a WMo2O6(100) slab (P42/mnm, No. 136) was studied in DFT-r2SCAN, where its specific surface energy equals 1.22 J m⁻². Within DFT-r2SCAN, BaAl2Sb2O7 (R32, No. 155) is found to have a high-frequency dielectric constant ε_∞ (r2SCAN) of 3.26. Within r²SCAN+rVV10, ordered Cd0.5Zn0.5Te (I-42d, No. 122) is found to have a volume per atom of 31.2 Å³/atom. wolframite-type zinc molybdate was studied in DFT-r2SCAN, where its high-frequency dielectric constant ε_∞ (r2SCAN) equals 5.46. Within r²SCAN, with independent particles, MgWIr2 (Fm-3m, No. 225) is found to have a film extinction coefficient at 365 nm of 3.61 and a n (film, λ = 365 nm) of 3.66. popovite (Cu5O2(AsO4)2) was studied in r²SCAN+U, where its ρ equals 5.30 g cm⁻³ and its energy relative to competing phases equals 8 meV/atom. ZnBeSi2N4 (I-4) was studied in DFT-r2SCAN, where its G equals 151 GPa and its Young's modulus equals 370 GPa.